DFT results

1. Cs2O12PuTa3 (space group R-3m): DFT-r2SCAN ΔE to next VB (same spin) 0.00 eV